## MgZrPdAl (space group F-43m)
HSE06 results
calculated band gap: 0.0 eV

## Rb₂AuCuSe₂ (space group C2/m)
GW (G₀W₀@HSE06) results
calculated band gap: 2.7 eV

## BaGa₂O₄ (barium gallate) (space group Ama2)
PBEsol results
calculated band gap: 3.1 eV

## HgPbF₆ (space group R3̄), fixed HgSnF₆ cell
PBEsol results
calculated band gap: 1.3 eV

## TmBi2O4Br (space group P4/mmm), +0.75% biaxial strain in the (001) plane
HSE06 results
calculated band gap: 0.0 eV

## AlSn₃C₃N (space group Pm)
LDA results
calculated band gap: 1.1 eV

## Mg₃Nd (space group Fm3̄m)
LDA+U results
calculated band gap: 0.0 eV

## Zr₂NiSn (space group P2₁/m)
PBEsol+DMFT results
calculated band gap: 0.0 eV